AgAlS2 in Aem2, #39 by PBEsol → energy per atom referenced to the I-42d atomic arrangement 62.87 meV per atom
MgPb2Hg2Te5 in Imm2, #44 by HSE06 → calculated Eg 1.03 eV
K2CdSnBr6 in R3 by r2SCAN → calculated lowest direct bandgap 2.568 eV
TiIn2AlO6 in R3, #146, +1% biaxial strain in the (0001) plane by r2SCAN → N(E) within ~0.2 eV of EF 0.425 states/eV per atom, spin polarisation of the electronic states near the Fermi level 93.45 %, largest single-site spin moment (m_max) 0.762 μ_B, strain energy 2.414 meV per atom, mean in-plane stress (negative in compression) 3.849 GPa